Computed values

gaseous IrO3⁻, triplet, anion of: iridium trioxide
functional: ωB97X-D3(BJ)
distance between the central Ir atom and a coordinating O atom: 1.739 Å
O–Ir–O angle: 120 °

substitutional Ni at a lattice site 2.3 Å below the stepped Mo(321) surface
functional: BEEF-vdW on rescaled rev-vdW-DF2 geometries
remark: the same calculation in rev-vdW-DF2 missed its lab check on pure metals
substitution energy E_sub (Ni from FM bulk Ni, Mo to bulk Mo): 0.93 eV
seg. energy (ref. like site at depth 4.0 Å, negative favors this site): 0.11 eV

Co (Fm-3m, no. 225), interstitial O-O pair, supercell of 108 lattice sites, O–O distance 2.46 Å, 2 shared host neighbours, 6 Co neighbours per O, spins parallel
functional: r2SCAN meta-GGA
remark: not checked against measurements; r2SCAN overstates cobalt's moment
pair binding energy (positive when binding is favorable): 0.449 eV

threefold-coordinated As with a dangling bond (bonded to one Al, one Ga and one In) near the interface of Al2O3 on As-terminated (001) In0.5Ga0.5As, 1.1 Å into the In0.5Ga0.5As from interface 1, the upper As-terminated (001) face of In0.5Ga0.5As against Al2O3, total charge 0, reaction: As• + H2 → As-H + H
functional: LC-ωPBE + transition-state theory with a kT/h prefactor
remark: one path at one site in one model; the released atom ends up bonded, not free; more than one step, with one saddle converged; not checked against measurements
common logarithm of the forward rate coefficient in s⁻¹, with zero-point correction, at 125 °C: 0.9
common logarithm of the forward rate coefficient in s⁻¹, with zero-point correction, at 400 °C: 6.0
log10 k_r (s⁻¹, ZPE-corrected, T = 125 °C): -6.7
log10 k_r (s⁻¹, ZPE-corrected, T = 400 °C): 1.6

HfO2 (Pca21, no. 29), N-for-O substitution, charge 0, spin 1/2, on the O site with 3 Hf at a mean 2.10 Å, about C1 symmetry, nucleus: Hf with 6 O at 2.04 to 2.23 Å and 1 N at 2.18 Å, 2.18 Å from the atom with the most spin
functional: r2SCAN on HSE06 geometries
remark: the electron may be partly the host's own
spin density integrated over the atom's Voronoi cell: -0.007 electrons

aqueous reaction of water with the SiCN model cluster Si(NH2)3-CH2SiH3 that breaks the Si–C bond, associative pathway in pure water, 3 extra explicit H2O
functional: ωB97M-V/SMD//B3LYP-D4
remark: this method missed its lab check
free energy of the product complex with respect to the isolated reactants at 25 °C: -100.0 kJ/mol

clean Pt(111) surface, inhibitor layer of butylphosphonic acid (bound by BuPO3H2 → PC4H10O3* + ½ H2), surface cell area 1.67 nm²
functional: r2SCAN+rVV10
remark: this method missed its lab check on layers' densities and losses
reaction energy per additional molecule on increasing the coverage from 0 to 0.6 nm⁻²: -1.19 eV
reaction energy per additional molecule on increasing the coverage from 0.6 to 1.2 nm⁻²: -1.52 eV
reaction energy per additional molecule on increasing the coverage from 1.2 to 1.8 nm⁻²: -1.53 eV
reaction energy per additional molecule on increasing the coverage from 1.8 to 2.4 nm⁻²: -0.76 eV
reaction energy per additional molecule on increasing the coverage from 2.4 to 3 nm⁻²: -0.84 eV
reaction energy per additional molecule on increasing the coverage from 3 to 3.6 nm⁻²: -0.56 eV

aniline adsorbed on hydroxylated bixbyite In2O3(111), with 3.4 bridging OH per nm², coverage 0.56 per nm², intact
functional: ωB97M-V//r2SCAN+rVV10
remark: not checked against measurements; a bond of the surface opens
adsorption energy E_ads (negative = exothermic): -1.70 eV

a-SiCN:H with 39 at.% H (modeled as Si36N22C28H54), one HF molecule, diffusion bottleneck in a single cell, its center 2.02 Å from the closest atom of the guest-free glass, closest contact d(H···H) = 1.86 Å
functional: r2SCAN+rVV10
remark: not checked against measurements; the glass is a bond-switching model; for the intact gas, which may also react with the glass; a lower path may be missing
overall permeation barrier along the optimal minimum-energy path (MEP) through the glass, referenced to the isolated gas species: -0.20 eV
diffusion energy barrier ΔE_diff (top of the easiest pathway through the glass, with the lowest-energy site as zero): 0.54 eV
zero-point energy (ZPE) correction to the energy barrier for permeation: 0.04 eV

alpha-quartz SiO2 (P3221), Pt on Si's site, with the pure elements as reservoirs
functional: r2SCAN with HSE06 band edges
remark: not converged with the cell's size; not checked against measurements
defect formation energy E^f for a mid-gap Fermi level: 11.12 eV
favoured charge state with the Fermi energy at the middle of the band gap: -1 e

SiH3Cl adsorbed at the (011) face of PtSi with Si termination (axis convention b < a < c)
functional: rev-vdW-DF2
remark: this method missed its lab check on binding energies
Gibbs free energy change on adsorption (harmonic) at 200 °C and 10 Pa: 0.76 eV
Gibbs free energy change on adsorption (harmonic) at 300 °C and 10 Pa: 0.97 eV
Gibbs free energy change on adsorption (harmonic) at 400 °C and 10 Pa: 1.18 eV

ZrHfO4 (Pc, no. 7), Fe-for-Hf substitution, polar orthorhombic phase, Hf and Zr in alternate (001) planes, charge 0, spin 3, about C1 symmetry, nucleus: Hf with 7 O at 2.02 to 2.31 Å, 4.0 Å from the atom with the most spin
functional: HSE06 hybrid DFT
remark: hardly checked against measurements for such a metal; a lower, rearranged state exists; the isotropic part lacks core polarization
A_iso(¹⁷⁷Hf): -1.99 MHz
¹⁷⁷Hf anisotropic hyperfine parameter b (A∥ = a + 2b): 0.04 MHz

e + SnFI3 → F + SnI3+ + 2e (dissociative ionization, gas phase)
functional: CCSD(T)//ωB97X-D3(BJ)
remark: not checked against measurements
thermochemical threshold at 0 K: 12.18 eV

decomposition of adsorbed CCHCHCCHC to adsorbed CCHCHC and adsorbed CHC on Rh(111) with 3.0 preadsorbed I atoms per nm², supercell area of 1.01 nm²
functional: harmonic transition-state theory on r2SCAN+rVV10//rev-vdW-DF2
remark: the same calculation in rev-vdW-DF2 missed its lab check on clean surfaces' barriers; the slab's lower magnetic state isn't used
log10 of the forward rate constant in s⁻¹ at 200 °C: -2.3
log10 of the forward rate constant in s⁻¹ at 300 °C: 0.5
log10 of the forward rate constant in s⁻¹ at 400 °C: 2.4
common logarithm of the rate constant of the back reaction in s⁻¹ per site, at 300 °C and unit coverages: -1.1

the gas-phase dissociation SiOI2 → SiOI + I
functional: PBE0-D3(BJ)//ωB97X-D3(BJ)
remark: not checked against measurements
bond dissociation energy at 0 K: 2.72 eV

O-deficient, Ga-doped monoclinic Hf0.5Zr0.5O2 (P21/c), 6.25% of cation sites holding Ga and 1.56% of O sites empty for charge neutrality, epitaxially strained to the (111) plane of the polar phase at +3% biaxial strain, in its own lowest-energy orientation, single Hf15Zr15Ga2O63 SQS
functional: r2SCAN meta-GGA
remark: not checked against measurements
min(a_pc, b_pc, c_pc): 4.994 Å
intermediate pseudo-cubic cell parameter: 5.171 Å
longest pseudocubic lattice parameter: 5.314 Å

TiSi2 (Cmcm), Al on Si's site, the 4c Si site whose nearest neighbor is Si at 2.38 Å
functional: LAK + defect scattering theory
remark: not checked against measurements
Δρ_0,avg/c in the dilute limit: 5.47 μΩ cm per at.%

AlCl3 adsorbed on Cu(100), with half a layer of Cl in fourfold hollows (c(2×2)), molecular adsorbate, areal density 0.99 nm⁻²
functional: r2SCAN+rVV10
remark: not checked against measurements; counts from the monomer, though the vapour can be largely dimers
adsorption energy E_ads (negative = exothermic): -0.70 eV

Hf0.5Zr0.5O2:Ca (Pca2₁, 3.12% cation-site substitution, 1.56% of O sites vacant for charge balance), uniform cation-plane-crossing switching path through Pbcm (oxygen crosses), (001) film, ε_biax = +1%, one quasirandom Zr16Hf15CaO63 cell
functional: r2SCAN+rVV10
average volume per cation in the transition-state structure: 33.20 Å³
calculated bandgap (at the transition state): 3.65 eV

Ge-substituted Pca2₁ Hf0.5Zr0.5O2, 6.25% of cation sites, (001) thin film under -3% biaxial strain, one quasirandom Hf15Zr15Ge2O64 supercell
functional: r2SCAN meta-GGA
remark: not checked against measurements
⟨ε^S⟩, static relative permittivity: 21.2
film k value (static, out-of-plane, fixed strain): 23.4
ε_∞ (mean): 4.87
static dielectric constant along the long a axis at fixed strain: 18.9
ε_b at fixed strain (static): 21.4
ε_c at fixed strain (static, polar axis): 23.4

low-density a-InGaZnO4 (ρ = 5.53 g/cm³), O vacancy holding one H (charge 0; as H on metal; the missing O was bonded to 2 In and 1 Zn; nearest metals Zn at 1.9 Å, In at 2.2 Å, In at 2.2 Å, In at 3.2 Å and Zn at 3.2 Å)
functional: LAK on r2SCAN geometries
remark: not checked against measurements; a learned potential made the glass; it may ionize in a larger cell; this form is never the stable one in HSE06
root-mean-square width of the entire electron spin resonance spectrum arising from indium, gallium and hydrogen hyperfine interactions: 934.0 mT
standard deviation of the complete electron paramagnetic resonance line shape from hyperfine coupling to all indium, gallium and hydrogen nuclei but the single largest contributor: 18.0 mT
participation ratio (PR) of the spin density as a fraction of a roughly 170-atom cell: 0.022

bare Nb(110), etch step HF(g) → F (on 3 Nb) + H (on 3 Nb) (HF breaking its H-F bond), 1.23 nm² cell
functional: r2SCAN+rVV10
remark: not checked against measurements; no saddle was found; the barrier from the intact adsorbed state is unknown
activation barrier relative to the initial state: 0.00 eV

cristobalite-like GeSe2 (I-42d, no. 122), W-for-Ge substitution
functional: r2SCAN+rVV10
remark: the spin is unsure
number of singly occupied orbitals in the +2 charge state: 0.0
number of singly occupied orbitals in the +1 charge state: 1
number of singly occupied orbitals in the 0 charge state: 0.0
m_loc(W), q = +1, PAW-sphere projection: 0.69 μ_B

bare W(110), C atom (bonded to 3 H and O; one of 4 alike) of intact adsorbed Hf(OMe)4, coverage 0.88 per nm²
functional: r2SCAN on r2SCAN+rVV10 geometries
ground-state QTAIM charge of C: 0.45 e
Bader atomic charge q(C) in the core-hole final state, hole charge counted: -0.62 e
Bader electrons gained by the adsorbate upon core-hole creation (overestimates the charge transfer): 0.53
initial-state C 1s CLS range over like atoms (max − min): 0.44 eV